Calculated properties

* NiTa2O6 (Pbcn): r2SCAN+U G 86 GPa, E-modulus 225 GPa
* CuNi₈F₂₄ (Pmmm): r²SCAN formation enthalpy -1.96 eV atom⁻¹
* Tl₂Ag₂TeS (P2₁/m): r²SCAN compression modulus 38 GPa
* HfTi₂Mo₃Si₁₂ (C222): r²SCAN net magnetic moment μ 0.00 μ_B/atom
* Ta₂In₂CS₂ (R3̄m): vdW-DF3-opt2 formation enthalpy -0.71 eV atom⁻¹
* LiMg₂SbP (Cmcm), wavelength: 1064, thickness: 10: r²SCAN a* value 20, b* color value (+ yellow, − blue) 7, C* value in CIELAB colour space 21, solar-weighted absorptance of a planar surface 59 %, visible light transmittance of a film 10 nm thick 84 %, width of the photon-energy range with indefinite permittivity 1.86 eV
* SrCdO₂ (Pmmn): r²SCAN net magnetic moment μ 0.00 μ_B/atom
* LiC₆ (P6̄m2): r²SCAN net magnetic moment μ 0.00 μ_B/atom